[r²SCAN+D3(BJ)-ATM] CsHTe (#11): formation energy = -0.68 eV per atom